Computed values

formula	case	theory	remark	Ti 2p3/2 relative binding energy (substrate line set to zero) [eV]	initial-state term of ΔEB(Ti 2p3/2) relative to the substrate line [eV]	final-state contribution to the Ti 2p3/2 core-level shift relative to the substrate peak [eV]
clean TiN(100) surface	surface Ti atom (bonded to 5 N, and to O of the adsorbate; 0.1 Å above the adsorbate-free surface's top heavy atom) beside intact adsorbed benzaldehyde, coverage 0.86 × 10¹⁴ cm⁻²	r2SCAN ΔSCF on r2SCAN+rVV10 geometries	its lab check passed, but had no case like this	0.73	0.78	-0.05